Relaxed structures from a DFT study of V on C's site at the coherent twin boundary on (111) in C (Fd-3m)

They can include metastable forms and reference structures, such as a clean host or a free molecule. Learned potentials proposed many of the starting structures, and made any amorphous part.

A guest at one site (C431V, charge +1, net moment 0.2 μB), relaxed in r2SCAN:
432
Lattice="7.5515 -4.3599 0 0 8.7197 0 0 0 37.0507" pbc="T T T"
C 6.291 -2.18 1.495
C 2.518 -0.001 1.496
C 5.033 -0.001 1.498
C 7.551 -0.004 1.494
C 1.259 2.179 1.496
C 3.776 2.179 1.495
C 6.292 2.177 1.495
C 2.516 4.358 1.498
C 5.032 4.359 1.495
C 7.551 4.358 1.497
C 1.258 6.537 1.495
C 3.773 6.539 1.494
C 7.551 -2.906 2.008
C 3.775 -0.728 2.01
C 6.292 -0.728 2.01
C 7.55 1.447 2.005
C 2.52 1.454 2.005
C 5.034 1.452 2.01
C 1.258 3.632 2.01
C 3.775 3.632 2.01
C 6.29 3.631 2.008
C 2.516 5.812 2.01
C 5.029 5.814 2.005
C 1.259 7.991 2.008
C 7.55 -2.904 3.547
C 7.55 1.443 3.541
C 2.523 1.456 3.542
C 6.288 3.629 3.546
C 5.026 5.816 3.541
C 1.261 7.989 3.547
C 3.775 -0.727 3.553
C 6.291 -0.728 3.553
C 5.034 1.451 3.553
C 1.258 3.632 3.553
C 3.774 3.632 3.553
C 2.516 5.811 3.553
C 1.272 0.733 4.046
C 7.55 2.887 4.044
C 6.276 5.094 4.044
C 5.032 -1.454 4.065
C 7.551 -1.452 4.067
C 3.776 0.726 4.066
C 6.292 0.723 4.065
C 2.517 2.906 4.066
C 5.031 2.904 4.067
C 1.258 5.084 4.065
C 3.773 5.086 4.065
C 2.518 7.264 4.067
C 5.034 -1.453 5.611
C 1.272 0.734 5.584
C 3.776 0.724 5.611
C 6.29 0.724 5.61
C -0.001 2.911 5.613
C 2.516 2.907 5.611
C 5.028 2.902 5.612
C 7.55 2.887 5.58
C 1.259 5.085 5.611
C 3.773 5.084 5.61
C 6.276 5.094 5.58
C 2.521 7.262 5.613
C 7.548 4.357 5.929
C 6.293 -2.172 6.126
C 2.525 -0.007 6.127
C 5.034 -0.002 6.127
C 1.257 2.189 6.127
C 3.769 2.175 6.131
C 6.283 2.173 6.125
C -0.001 4.365 6.131
C 2.516 4.359 6.127
C 5.024 4.353 6.125
C 1.267 6.534 6.126
C 3.781 6.535 6.131
C 3.786 -2.186 7.678
C 6.277 -2.133 7.682
C 2.57 -0.011 7.683
C 5.035 -0.001 7.674
C 6.258 2.139 7.681
C 1.276 2.229 7.683
C 3.766 2.174 7.678
C 4.982 4.349 7.681
C 0 4.37 7.678
C 2.516 4.36 7.674
C 1.292 6.501 7.682
V 0 -0.001 7.765
C 3.815 -0.732 8.198
C 6.279 -0.692 8.198
C 5.011 1.421 8.198
C 2.519 1.454 8.209
C 3.737 3.628 8.198
C 1.274 3.669 8.198
C 0 5.812 8.208
C 2.54 5.782 8.198
C 5.033 5.813 8.208
C 1.492 -0.86 8.289
C 0.002 1.72 8.29
C 6.06 3.498 8.284
C 5.036 -2.907 9.777
C 1.309 -0.754 9.795
C 3.791 -0.728 9.774
C 6.289 -0.714 9.774
C 5.027 1.442 9.773
C 0.002 1.51 9.795
C 2.518 1.453 9.777
C 1.265 3.646 9.774
C 3.763 3.632 9.773
C 6.247 3.607 9.791
C 0.001 5.814 9.776
C 2.526 5.802 9.774
C 3.78 -2.182 10.292
C 6.285 -2.165 10.307
C 0.002 0.001 10.269
C 2.536 0 10.307
C 5.036 0 10.297
C 1.269 2.195 10.307
C 3.774 2.178 10.292
C 6.286 2.165 10.305
C 0.001 4.363 10.292
C 2.518 4.36 10.297
C 5.019 4.36 10.305
C 1.268 6.525 10.306
C 3.777 -2.18 11.835
C 6.29 -2.175 11.84
C 0.001 0 11.823
C 2.525 0.001 11.84
C 5.035 0 11.838
C 1.264 2.185 11.84
C 3.777 2.18 11.835
C 6.292 2.174 11.839
C 0.001 4.361 11.835
C 2.518 4.36 11.838
C 5.029 4.361 11.839
C 1.262 6.534 11.84
C 6.292 -3.632 12.343
C 1.262 0.728 12.344
C 5.034 2.906 12.35
C 0.001 7.265 12.343
C 2.52 -1.454 12.35
C 5.033 -1.452 12.352
C 3.779 0.728 12.353
C 6.294 0.724 12.352
C 0.001 2.909 12.35
C 2.52 2.908 12.353
C 1.26 5.084 12.352
C 3.775 5.088 12.352
C 6.295 -3.634 13.886
C 2.519 -1.454 13.89
C 5.034 -1.453 13.891
C 1.259 0.726 13.886
C 3.778 0.727 13.891
C 6.294 0.726 13.891
C 0.001 2.907 13.89
C 2.519 2.907 13.891
C 5.035 2.906 13.889
C 1.26 5.085 13.891
C 3.776 5.087 13.891
C 0.001 7.267 13.886
C 5.035 -2.907 14.401
C 1.259 -0.727 14.4
C 3.777 -0.726 14.403
C 6.294 -0.727 14.403
C 0.001 1.453 14.4
C 2.518 1.453 14.401
C 5.036 1.453 14.403
C 1.26 3.633 14.403
C 3.777 3.633 14.403
C 6.294 3.633 14.4
C 0.001 5.813 14.401
C 2.518 5.813 14.403
C 5.036 -2.907 15.941
C 1.259 -0.727 15.941
C 3.776 -0.727 15.942
C 6.294 -0.727 15.942
C 0.001 1.453 15.941
C 2.518 1.453 15.941
C 5.035 1.453 15.942
C 1.259 3.633 15.942
C 3.777 3.633 15.942
C 6.294 3.633 15.941
C 0.001 5.814 15.941
C 2.518 5.813 15.942
C 3.777 -2.18 16.454
C 6.294 -2.18 16.454
C 0.001 0 16.454
C 2.518 0 16.454
C 5.035 0 16.455
C 1.259 2.18 16.454
C 3.776 2.18 16.454
C 6.294 2.18 16.454
C 0.001 4.36 16.454
C 2.518 4.36 16.455
C 5.035 4.36 16.454
C 1.259 6.54 16.454
C 3.777 -2.18 17.994
C 6.294 -2.18 17.994
C 0.001 0 17.994
C 2.518 0 17.994
C 5.035 0 17.994
C 1.259 2.18 17.994
C 3.776 2.18 17.994
C 6.294 2.18 17.994
C 0.001 4.36 17.994
C 2.518 4.36 17.994
C 5.035 4.36 17.994
C 1.259 6.54 17.994
C 6.294 -3.633 18.507
C 2.518 -1.454 18.507
C 5.035 -1.454 18.507
C 1.259 0.726 18.507
C 3.776 0.726 18.507
C 6.294 0.727 18.507
C 0.001 2.906 18.507
C 2.518 2.906 18.507
C 5.035 2.906 18.507
C 1.259 5.086 18.507
C 3.777 5.086 18.507
C 0.001 7.266 18.507
C 6.293 -3.634 20.046
C 2.518 -1.454 20.046
C 5.035 -1.454 20.046
C 1.259 0.726 20.046
C 3.776 0.726 20.046
C 6.293 0.726 20.046
C 0 2.906 20.046
C 2.518 2.906 20.046
C 5.035 2.906 20.046
C 1.259 5.086 20.046
C 3.776 5.086 20.046
C 0 7.266 20.046
C 5.035 -2.907 20.559
C 1.259 -0.727 20.559
C 3.776 -0.727 20.559
C 6.294 -0.727 20.559
C 0.001 1.453 20.559
C 2.518 1.453 20.559
C 5.035 1.453 20.559
C 1.259 3.633 20.559
C 3.776 3.633 20.559
C 6.294 3.633 20.559
C 0.001 5.813 20.559
C 2.518 5.813 20.559
C 5.035 -2.907 22.098
C 1.259 -0.727 22.098
C 3.776 -0.727 22.098
C 6.293 -0.727 22.098
C 0 1.453 22.098
C 2.517 1.453 22.098
C 5.035 1.453 22.098
C 1.259 3.633 22.098
C 3.776 3.633 22.098
C 6.293 3.633 22.098
C 0 5.813 22.098
C 2.517 5.813 22.098
C 3.777 -2.18 22.612
C 6.294 -2.18 22.612
C 0.001 0 22.612
C 2.518 0 22.612
C 5.035 0 22.612
C 1.259 2.18 22.612
C 3.776 2.18 22.612
C 6.294 2.18 22.612
C 0.001 4.36 22.612
C 2.518 4.36 22.612
C 5.035 4.36 22.612
C 1.259 6.54 22.612
C 3.776 -2.181 24.151
C 6.293 -2.181 24.151
C 0 -0.001 24.151
C 2.517 -0.001 24.151
C 5.034 -0.001 24.151
C 1.259 2.179 24.151
C 3.776 2.179 24.151
C 6.293 2.179 24.151
C 0 4.359 24.151
C 2.517 4.359 24.151
C 5.034 4.359 24.151
C 1.259 6.539 24.151
C 6.294 -3.633 24.664
C 2.518 -1.453 24.664
C 5.035 -1.453 24.664
C 1.26 0.727 24.664
C 3.777 0.726 24.664
C 6.294 0.727 24.664
C 0.001 2.906 24.664
C 2.518 2.906 24.664
C 5.035 2.906 24.664
C 1.26 5.086 24.664
C 3.777 5.086 24.664
C 0.001 7.266 24.664
C 6.293 -3.634 26.202
C 2.517 -1.454 26.202
C 5.034 -1.454 26.202
C 1.259 0.726 26.202
C 3.776 0.726 26.202
C 6.293 0.726 26.202
C 0 2.906 26.202
C 2.517 2.906 26.202
C 5.034 2.906 26.202
C 1.259 5.086 26.202
C 3.776 5.086 26.202
C 0 7.266 26.202
C 5.036 -2.907 26.719
C 1.26 -0.727 26.719
C 3.777 -0.727 26.719
C 6.294 -0.727 26.719
C 0.001 1.453 26.719
C 2.518 1.453 26.719
C 5.036 1.453 26.719
C 1.26 3.633 26.719
C 3.777 3.633 26.719
C 6.294 3.633 26.719
C 0.001 5.813 26.719
C 2.518 5.813 26.719
C 5.035 -2.907 28.282
C 1.26 -0.727 28.282
C 3.777 -0.727 28.282
C 6.294 -0.727 28.282
C 0.001 1.453 28.282
C 2.518 1.453 28.282
C 5.035 1.453 28.282
C 1.26 3.633 28.282
C 3.777 3.633 28.282
C 6.294 3.633 28.282
C 0.001 5.813 28.282
C 2.518 5.813 28.282
C 6.293 -3.634 28.799
C 2.517 -1.454 28.799
C 5.034 -1.454 28.799
C 1.259 0.726 28.799
C 3.776 0.726 28.799
C 6.293 0.726 28.799
C 0 2.906 28.799
C 2.517 2.906 28.799
C 5.034 2.906 28.799
C 1.259 5.086 28.799
C 3.776 5.086 28.799
C 0 7.266 28.799
C 6.293 -3.634 30.337
C 2.517 -1.454 30.337
C 5.035 -1.454 30.337
C 1.259 0.726 30.337
C 3.776 0.726 30.337
C 6.293 0.726 30.337
C 0 2.906 30.337
C 2.517 2.906 30.337
C 5.035 2.906 30.337
C 1.259 5.086 30.337
C 3.776 5.086 30.337
C 0 7.266 30.337
C 6.292 -2.181 30.85
C 2.517 -0.001 30.85
C 5.034 -0.001 30.85
C 1.258 2.179 30.85
C 3.775 2.179 30.85
C 6.293 2.179 30.85
C 0 4.359 30.85
C 2.517 4.359 30.85
C 5.034 4.359 30.85
C 1.258 6.539 30.85
C 3.775 6.539 30.85
C 0 8.719 30.85
C 6.293 -2.181 32.389
C 2.517 -0.001 32.389
C 5.034 -0.001 32.389
C 1.258 2.179 32.389
C 3.776 2.179 32.389
C 6.293 2.179 32.389
C 0 4.359 32.389
C 2.517 4.359 32.389
C 5.034 4.359 32.389
C 1.258 6.539 32.389
C 3.775 6.539 32.389
C 0 8.719 32.389
C 3.775 -0.728 32.902
C 6.292 -0.728 32.902
C -0.001 1.452 32.902
C 2.517 1.452 32.902
C 5.034 1.452 32.902
C 1.258 3.632 32.902
C 3.775 3.632 32.902
C 6.292 3.632 32.902
C -0.001 5.812 32.902
C 2.517 5.812 32.902
C 5.034 5.812 32.902
C 1.258 7.992 32.902
C 3.775 -0.728 34.442
C 6.292 -0.728 34.442
C -0.001 1.452 34.442
C 2.517 1.452 34.442
C 5.034 1.452 34.442
C 1.258 3.632 34.442
C 3.775 3.632 34.442
C 6.292 3.632 34.442
C -0.001 5.812 34.442
C 2.516 5.812 34.442
C 5.034 5.812 34.442
C 1.258 7.992 34.442
C 5.033 -1.454 34.955
C 1.258 0.725 34.955
C 3.775 0.725 34.955
C 6.292 0.725 34.955
C -0.001 2.905 34.954
C 2.517 2.905 34.955
C 5.034 2.905 34.954
C 7.551 2.905 34.955
C 1.258 5.085 34.955
C 3.775 5.085 34.955
C 6.292 5.085 34.955
C 2.516 7.265 34.954
C 5.033 -1.454 36.494
C 7.551 -1.455 36.493
C 1.258 0.725 36.495
C 3.775 0.726 36.494
C 6.292 0.725 36.494
C 2.517 2.905 36.494
C 5.034 2.905 36.493
C 7.551 2.905 36.495
C 1.258 5.085 36.494
C 3.774 5.085 36.494
C 6.292 5.085 36.495
C 2.516 7.265 36.493
C 6.292 -2.181 37.007
C 2.517 -0.001 37.007
C 5.033 -0.001 37.008
C 7.551 -0.003 37.006
C 1.258 2.179 37.007
C 3.776 2.179 37.006
C 6.292 2.178 37.007
C 2.516 4.359 37.008
C 5.033 4.359 37.007
C 7.551 4.359 37.008
C 1.258 6.538 37.007
C 3.774 6.539 37.006

A guest at one site (C431V, charge +1, net moment 0.2 μB), relaxed in r2SCAN:
432
Lattice="7.5515 -4.3599 0 0 8.7197 0 0 0 37.0507" pbc="T T T"
C 6.29 -2.18 1.489
C 2.519 0 1.489
C 5.034 -0.002 1.492
C 1.26 2.18 1.489
C 3.78 2.181 1.485
C 6.292 2.176 1.489
C -0.001 4.352 1.485
C 2.516 4.358 1.492
C 5.031 4.36 1.489
C 1.258 6.536 1.489
C 3.77 6.541 1.485
C -0.001 8.718 1.495
C 3.774 -0.727 2.004
C 6.291 -0.73 2.004
C 7.551 1.44 1.992
C -0.001 1.454 2.005
C 2.526 1.458 1.993
C 5.036 1.452 2.004
C 1.259 3.63 2.004
C 3.776 3.633 2.004
C 6.29 3.631 2.005
C 2.514 5.812 2.004
C 5.023 5.818 1.992
C 1.26 7.991 2.005
C 7.55 -2.898 3.547
C 3.775 -0.725 3.548
C 6.289 -0.73 3.548
C 7.551 1.427 3.52
C 2.537 1.464 3.522
C 5.037 1.45 3.548
C 1.261 3.63 3.548
C 3.775 3.635 3.548
C 6.283 3.627 3.545
C 2.513 5.81 3.548
C 5.012 5.824 3.52
C 1.266 7.986 3.547
C 1.288 0.742 4.035
C 7.55 2.869 4.032
C 6.26 5.103 4.032
C 5.027 -1.449 4.062
C 3.784 0.728 4.062
C 6.29 0.716 4.062
C 0 2.908 4.066
C 2.523 2.911 4.062
C 5.031 2.904 4.066
C 1.26 5.076 4.062
C 3.766 5.088 4.062
C 2.519 7.264 4.066
C 1.467 0.846 5.532
C 7.55 2.666 5.528
C 6.084 5.204 5.528
C 2.52 -1.456 5.612
C 5.014 -1.43 5.617
C 3.809 0.731 5.617
C 6.281 0.694 5.616
C 0.001 2.909 5.612
C 2.538 2.931 5.617
C 5.03 2.903 5.611
C 1.269 5.056 5.617
C 3.743 5.091 5.616
C 6.264 -2.148 6.132
C 2.563 0.008 6.132
C 5.035 -0.002 6.135
C 6.277 2.135 6.131
C 1.29 2.214 6.132
C 3.784 2.183 6.137
C 0 4.35 6.137
C 2.517 4.36 6.135
C 4.988 4.367 6.131
C 1.273 6.497 6.132
C 3.768 6.543 6.137
V -0.001 8.718 6.132
C 3.771 -2.178 7.685
C 6.285 -2.178 7.692
C 2.526 0.006 7.693
C 5.035 -0.001 7.685
C 1.269 2.183 7.693
C 3.782 2.182 7.685
C 6.296 2.17 7.691
C 0.001 4.353 7.685
C 2.518 4.36 7.685
C 5.028 4.366 7.691
C 1.257 6.53 7.692
C 0.003 0.001 7.928
C 5.03 -2.904 8.209
C 3.779 -0.726 8.208
C 6.292 -0.727 8.208
C 2.524 1.456 8.21
C 5.036 1.45 8.208
C 1.262 3.633 8.208
C 3.775 3.634 8.208
C 6.278 3.624 8.248
C 0.001 5.807 8.209
C 2.517 5.81 8.208
C 1.276 -0.736 8.251
C 0.002 1.472 8.251
C 5.035 -2.907 9.78
C 1.276 -0.736 9.813
C 3.78 -0.728 9.779
C 6.293 -0.725 9.779
C 0.001 1.472 9.813
C 2.519 1.453 9.781
C 5.034 1.451 9.779
C 1.261 3.635 9.779
C 3.774 3.632 9.779
C 6.278 3.624 9.812
C 0.001 5.813 9.78
C 2.52 5.811 9.779
C 3.778 -2.181 10.296
C 6.29 -2.174 10.306
C 0.001 0 10.319
C 2.526 0 10.307
C 5.036 -0.001 10.296
C 1.263 2.186 10.307
C 3.776 2.179 10.296
C 6.291 2.173 10.306
C 0.001 4.36 10.296
C 2.518 4.359 10.296
C 5.028 4.359 10.306
C 1.263 6.533 10.306
C 3.777 -2.18 11.838
C 6.291 -2.178 11.843
C 0.001 -0.001 11.848
C 2.522 0.001 11.843
C 5.035 -0.001 11.838
C 1.263 2.182 11.843
C 3.777 2.18 11.838
C 6.293 2.176 11.843
C 0.001 4.359 11.838
C 2.518 4.359 11.838
C 5.032 4.361 11.843
C 1.26 6.535 11.843
C 6.292 -3.633 12.356
C 2.519 -1.454 12.353
C 5.034 -1.453 12.353
C 1.262 0.727 12.356
C 3.778 0.727 12.353
C 6.294 0.724 12.353
C 0.001 2.907 12.353
C 2.52 2.907 12.353
C 5.034 2.905 12.353
C 1.26 5.084 12.353
C 3.775 5.087 12.353
C 0.001 7.263 12.356
C 6.293 -3.633 13.894
C 2.519 -1.454 13.893
C 5.034 -1.453 13.893
C 1.261 0.727 13.894
C 3.778 0.727 13.893
C 6.294 0.725 13.893
C 0.001 2.906 13.893
C 2.519 2.907 13.893
C 5.035 2.906 13.893
C 1.26 5.085 13.893
C 3.776 5.086 13.893
C 0.001 7.265 13.894
C 5.034 -2.907 14.405
C 1.26 -0.727 14.405
C 3.777 -0.727 14.405
C 6.294 -0.727 14.405
C 0.001 1.453 14.405
C 2.519 1.453 14.406
C 5.036 1.453 14.405
C 1.26 3.632 14.405
C 3.777 3.633 14.405
C 6.294 3.632 14.405
C 0.001 5.812 14.405
C 2.518 5.812 14.405
C 5.035 -2.907 15.944
C 1.259 -0.727 15.944
C 3.776 -0.727 15.944
C 6.294 -0.728 15.944
C 0.001 1.453 15.944
C 2.518 1.453 15.944
C 5.035 1.453 15.944
C 1.259 3.632 15.944
C 3.777 3.633 15.944
C 6.294 3.632 15.944
C 0.001 5.812 15.944
C 2.518 5.812 15.944
C 3.776 -2.181 16.457
C 6.294 -2.181 16.457
C 0.001 -0.001 16.457
C 2.518 -0.001 16.457
C 5.035 -0.001 16.457
C 1.259 2.179 16.457
C 3.777 2.179 16.457
C 6.294 2.179 16.457
C 0.001 4.359 16.457
C 2.518 4.359 16.457
C 5.035 4.359 16.457
C 1.259 6.539 16.457
C 3.776 -2.181 17.996
C 6.293 -2.181 17.996
C 0.001 -0.001 17.996
C 2.518 -0.001 17.996
C 5.035 -0.001 17.996
C 1.259 2.179 17.996
C 3.776 2.179 17.996
C 6.294 2.179 17.996
C 0.001 4.359 17.996
C 2.518 4.359 17.996
C 5.035 4.359 17.996
C 1.259 6.539 17.996
C 6.294 -3.634 18.508
C 2.518 -1.454 18.508
C 5.035 -1.454 18.508
C 1.259 0.726 18.508
C 3.776 0.726 18.508
C 6.294 0.726 18.508
C 0.001 2.906 18.508
C 2.518 2.906 18.508
C 5.035 2.906 18.508
C 1.259 5.086 18.508
C 3.776 5.086 18.508
C 0.001 7.266 18.508
C 6.293 -3.634 20.047
C 2.517 -1.454 20.047
C 5.035 -1.454 20.047
C 1.259 0.726 20.047
C 3.776 0.726 20.047
C 6.293 0.726 20.047
C 0 2.906 20.047
C 2.518 2.906 20.047
C 5.035 2.906 20.047
C 1.259 5.086 20.047
C 3.776 5.086 20.047
C 0 7.265 20.047
C 5.035 -2.907 20.56
C 1.259 -0.727 20.56
C 3.776 -0.727 20.56
C 6.294 -0.727 20.56
C 0.001 1.453 20.56
C 2.518 1.453 20.56
C 5.035 1.453 20.56
C 1.259 3.632 20.56
C 3.776 3.632 20.56
C 6.294 3.632 20.56
C 0.001 5.812 20.56
C 2.518 5.812 20.56
C 3.776 -0.728 22.099
C 6.293 -0.728 22.099
C 0 1.452 22.099
C 2.517 1.452 22.099
C 5.034 1.452 22.099
C 1.259 3.632 22.099
C 3.776 3.632 22.099
C 6.293 3.632 22.099
C 0 5.812 22.099
C 2.517 5.812 22.099
C 5.034 5.812 22.099
C 1.259 7.992 22.099
C 3.777 -2.181 22.612
C 6.294 -2.181 22.612
C 0.001 -0.001 22.612
C 2.518 -0.001 22.612
C 5.035 -0.001 22.612
C 1.259 2.179 22.612
C 3.777 2.179 22.612
C 6.294 2.179 22.612
C 0.001 4.359 22.612
C 2.518 4.359 22.612
C 5.035 4.359 22.612
C 1.259 6.539 22.612
C 6.293 -2.181 24.15
C 2.517 -0.001 24.15
C 5.034 -0.001 24.15
C 1.259 2.179 24.15
C 3.776 2.179 24.15
C 6.293 2.179 24.15
C 0 4.359 24.15
C 2.517 4.359 24.15
C 5.034 4.359 24.15
C 1.259 6.539 24.15
C 3.776 6.539 24.15
C 0 8.719 24.15
C 6.294 -3.634 24.663
C 2.518 -1.454 24.663
C 5.035 -1.454 24.663
C 1.26 0.726 24.663
C 3.777 0.726 24.663
C 6.294 0.726 24.663
C 0.001 2.906 24.663
C 2.518 2.906 24.663
C 5.035 2.906 24.663
C 1.26 5.086 24.663
C 3.777 5.086 24.663
C 0.001 7.266 24.663
C 5.034 -1.454 26.2
C 1.259 0.726 26.2
C 3.776 0.726 26.2
C 6.293 0.726 26.2
C 0 2.905 26.2
C 2.517 2.905 26.2
C 5.034 2.905 26.2
C 1.259 5.085 26.2
C 3.776 5.085 26.2
C 6.293 5.085 26.2
C 0 7.265 26.2
C 2.517 7.265 26.2
C 5.035 -2.907 26.717
C 1.26 -0.727 26.717
C 3.777 -0.727 26.717
C 6.294 -0.727 26.717
C 0.001 1.453 26.717
C 2.518 1.453 26.717
C 5.035 1.453 26.717
C 1.26 3.633 26.717
C 3.777 3.633 26.717
C 6.294 3.633 26.717
C 0.001 5.813 26.717
C 2.518 5.813 26.717
C 5.035 -2.907 28.28
C 1.259 -0.727 28.28
C 3.776 -0.727 28.28
C 6.294 -0.727 28.28
C 0.001 1.453 28.28
C 2.518 1.453 28.28
C 5.035 1.453 28.28
C 1.259 3.632 28.28
C 3.776 3.632 28.28
C 6.294 3.632 28.28
C 0.001 5.812 28.28
C 2.518 5.812 28.28
C 5.034 -1.454 28.796
C 1.259 0.726 28.796
C 3.776 0.726 28.796
C 6.293 0.726 28.796
C 0 2.905 28.796
C 2.517 2.905 28.796
C 5.034 2.905 28.796
C 1.259 5.085 28.796
C 3.776 5.085 28.796
C 6.293 5.085 28.796
C 0 7.265 28.796
C 2.517 7.265 28.796
C 5.034 -1.454 30.333
C 1.259 0.726 30.333
C 3.776 0.726 30.333
C 6.293 0.726 30.333
C 0 2.905 30.334
C 2.517 2.905 30.333
C 5.034 2.905 30.334
C 1.259 5.085 30.333
C 3.776 5.085 30.333
C 6.293 5.085 30.333
C 0 7.265 30.333
C 2.517 7.265 30.334
C 6.293 -2.181 30.846
C 2.517 -0.001 30.846
C 5.034 -0.001 30.846
C 1.258 2.179 30.846
C 3.776 2.179 30.847
C 6.293 2.179 30.846
C 0 4.359 30.847
C 2.517 4.359 30.846
C 5.034 4.359 30.846
C 1.258 6.539 30.846
C 3.776 6.538 30.847
C 0 8.718 30.846
C 6.293 -2.181 32.385
C 2.517 -0.001 32.385
C 5.034 -0.001 32.385
C 1.258 2.179 32.385
C 3.775 2.179 32.385
C 6.293 2.179 32.385
C 0 4.359 32.385
C 2.517 4.359 32.385
C 5.034 4.359 32.385
C 1.258 6.539 32.385
C 3.776 6.538 32.385
C 0 8.718 32.385
C 3.775 -0.728 32.898
C 6.292 -0.728 32.898
C 0 1.452 32.898
C 2.517 1.452 32.898
C 5.034 1.452 32.898
C 1.258 3.632 32.898
C 3.775 3.632 32.898
C 6.293 3.632 32.898
C 0 5.812 32.898
C 2.517 5.812 32.898
C 5.034 5.812 32.898
C 1.258 7.992 32.898
C 3.775 -0.728 34.436
C 6.292 -0.728 34.436
C 0 1.452 34.437
C 2.517 1.452 34.437
C 5.034 1.452 34.436
C 1.258 3.632 34.436
C 3.775 3.632 34.436
C 6.293 3.632 34.437
C 0 5.812 34.437
C 2.517 5.812 34.436
C 5.034 5.812 34.437
C 1.258 7.992 34.437
C 5.034 -1.455 34.949
C 1.258 0.725 34.95
C 3.775 0.725 34.949
C 6.292 0.725 34.949
C -0.001 2.904 34.948
C 2.517 2.905 34.949
C 5.034 2.905 34.948
C 1.258 5.085 34.949
C 3.775 5.085 34.949
C 6.293 5.085 34.95
C -0.001 7.265 34.95
C 2.516 7.265 34.948
C 5.033 -1.454 36.488
C 1.258 0.725 36.49
C 3.776 0.726 36.488
C 6.292 0.724 36.488
C -0.001 2.904 36.486
C 2.517 2.905 36.488
C 5.035 2.906 36.486
C 1.258 5.084 36.488
C 3.774 5.085 36.488
C 6.292 5.085 36.49
C -0.001 7.265 36.49
C 2.516 7.266 36.486
C 6.292 -2.181 37.001
C 2.517 -0.001 37.001
C 5.034 -0.002 37.002
C 1.258 2.179 37.001
C 3.778 2.18 36.999
C 6.292 2.178 37.001
C -0.001 4.355 36.999
C 2.517 4.358 37.002
C 5.033 4.358 37.001
C 1.258 6.538 37.001
C 3.772 6.54 36.999
C -0.001 8.718 37.004
